Simulation summary

amorphous indium gallium zinc oxide with an atomic ratio of In:Ga:Zn = 2:1:3, O atom (of a hydroxyl; neighbours Ga at 1.98 Å (which has 4 O), Zn at 2.25 Å (5 O), In at 2.29 Å (6 O); H at 0.975 Å; 0.97 Å from the defect) at interstitial H (charge +1; as a hydroxyl; nearest metals Ga at 2.4 Å, Zn at 2.6 Å, Zn at 2.7 Å, In at 2.7 Å and Ga at 3.0 Å), smeared by 1 eV, energy axis anchored to the peak position measured for ZnO by r²SCAN with half a core hole (remark: not checked against measurements; a learned potential made the glass) -> σ_peak (O K-edge absorption, 1st of 2 peaks) 1.11 Mb, σ_peak (O K-edge, 2nd of 2 peaks) 1.63 Mb
N vacancy near the interface of Si3N4 on polar GaN surfaces, depth 2.2 Å in a-Si3N4 from interface 2 with the N face (000-1) of GaN, site with 3 Si neighbours by HSE06 (remark: one site in one model; a metastable level; a nearby site is lower; a lower state of another sort isn't counted; its rebonding leaves an atom further out short of a bond; not converged with the cell's size; this method missed its lab check; includes rebonding) -> ET,vert(+3→+2) − EV(GaN) 3.57 eV, E(q = +2, geometry of q = +3) − E(q = +2, relaxed geometry) 1.86 eV, ET,vert(+2→+3) − EV(GaN) 0.07 eV, E(q = +3, geometry of q = +2) − E(q = +3, relaxed geometry) 1.64 eV, ΔQ = (Σ mi ΔR_i²)^½ between charge states +3 and +2 3.6 amu^½ Å
reaction Ni(CH2CHCH2)(Cp)* → Ni(CH2CCH2)(Cp)* + H* on Si-terminated NiSi2(111) precovered with 15.6 Ni per nm², A = 1.15 nm² by harmonic transition-state theory on rev-vdW-DF2 (remark: this method missed its lab check on clean surfaces' barriers; may be too fast, as any rise to the separated fragments isn't counted) -> log10 of the rate constant of the forward reaction in s⁻¹ at 200 °C 2.2, log10 of the rate constant of the forward reaction in s⁻¹ at 300 °C 4.1, log10 of the rate constant of the forward reaction in s⁻¹ at 400 °C 5.4, log10 of the reactive sticking coefficient at 300 °C 0.0
CO adsorbed on Al/Cu-terminated θ-CuAl2(101) by detailed balance with unit sticking on r²SCAN+rVV10//rev-vdW-DF2 (remark: the same calculation in rev-vdW-DF2 missed its lab check on binding energies) -> log10 k_des (s⁻¹) at 200 °C 8.9, log10 k_des (s⁻¹) at 300 °C 10.2, log10 k_des (s⁻¹) at 400 °C 11.1